Simulation summary

When Sr2AgTl (P21/m) is calculated with PET-OMat-S (machine-learned potential) (remark: doubtful: it relaxed to a cell whose proportions differ from the given one's by over 8%), the volume is 34.9 Å³/atom.

We ran r²SCAN+D3(BJ) on La4PdCuZn2 (P-6m2) and found that its volume is 25.7 Å³/atom.

When CuPt-ordered In2AsSb is calculated with MACE-MPA-0 (machine-learned potential), the volume is 33.0 Å³/atom.

We ran DFT-HSE06 on trigonal Ti4W5 (P-3m1) (-2% (10-10) biaxial strain) and found that its volume is 15.7 Å³/atom.

When Ba2CaTaO6 (C2/m) (+0.5% biaxial strain in the (001) plane) is calculated with DFT-PBEsol, the volume is 15.2 Å³/atom.

We ran DFT-PBEsol on rhombohedral Ti3V3MoCo (R3) and found that its volume is 14.0 Å³/atom.

We ran MS2 on LaAl2Si2 (P-3m1) and found that its volume is 21.5 Å³/atom.

We ran GFN1-xTB (tight binding) on Sn4Ge3Si3 (Imm2) (-1.5% biaxial strain in the (001) plane) and found that its volume is 26.4 Å³/atom.

When CdMoN2 (P63mc) is calculated with DFT-PBEsol, the volume is 11.7 Å³/atom.

When orthorhombic TaMoN2 (Pmma) is calculated with DFT-HSE06, the volume is 10.2 Å³/atom.

When trigonal TiRuPt2Si5 (P3m1) (-0.75% strain applied along the [0001] axis) is calculated with DFT-r2SCAN, the volume is 15.9 Å³/atom.

When hexagonal CuBiO2 (P63/mmc) is calculated with DFT-r2SCAN, the volume is 17.3 Å³/atom.